r2SCAN gives RuPt2CoGe2 (P-6m2) a ΔE_f of 0.0 eV/atom.

PBEsol gives IrCo3 (Imm2) a ΔE_f of 0.0 eV/atom.